1. MgAs2P2 in P21/c: r²SCAN electron effective mass 0.38 mₑ
2. ordered AlAs0.5Sb0.5 in Pmc21: r²SCAN electron effective mass 0.20 mₑ
3. ordered Ba2Sn0.25Ge0.75P2 in P1: r²SCAN electron effective mass 0.57 mₑ
4. LiAgSb2O4 in Pm: GGA-PBEsol electron effective mass 1.12 mₑ
5. TiSi3C4 in Cm: optB88-vdW (remark: doubtful) electron effective mass 0.71 mₑ
6. SbBO3 in P-1, isolated sheet, 4 monolayers: rVV10 electron effective mass 1.42 mₑ
7. Ge2O3 in R-3, sheet, 1 layer: mBEEF electron effective mass 0.62 mₑ
8. ordered W0.4Mo0.6S1.8Se0.2 in Cm, isolated sheet, layer number N = 1: rVV10 electron effective mass 0.45 mₑ
9. MgYCuP2 in P3m1: WC (remark: doubtful: the gap is so narrow that the bands may be inverted) electron effective mass 0.46 mₑ
10. ordered Sc0.5Al0.25In0.25N in Pm: r²SCAN electron effective mass 0.34 mₑ
11. Pb2Sb2O4ICl in Amm2: MS0 electron effective mass 0.43 mₑ
12. Y3In3Se2S4 in P1: r²SCAN (remark: doubtful: this method may have relaxed the cell to another structure than the given one) electron effective mass 0.47 mₑ
13. ordered Sn0.5Ge0.5S0.5Se0.5 in P21/m: MS2 (remark: doubtful) electron effective mass 0.34 mₑ
14. ordered InSe0.75S0.25, isolated sheet: vdW-DF-C09 electron effective mass 0.20 mₑ
15. Ba4SbTe2Br in I4/mmm: HSE (remark: doubtful) electron effective mass 0.38 mₑ
16. half-Heusler HfPtPb: vdW-DF-C09 electron effective mass 0.72 mₑ